Calculated properties

Compound, Space group, Theory, net magnetization [μB per atom]
anti-ThCr2Si2-type Gd2BiO2, -, r²SCAN, 0.00
Na-Pd-In-Sn compound NaPd3InSn, "P3m1, trigonal", r²SCAN, 0.00